## Ni3Te2 [P21/m], (010) surface, 5.6 Å film
SevenNet-l3i5 (machine-learned potential) results
surface energy: 0.52 J/m²